Simulation summary

Within DFT-r2SCAN, AgIBr$_{2}$(100) surface [No. 12] (7.4 Å thick layer) is found to have an IP of 5.9 eV.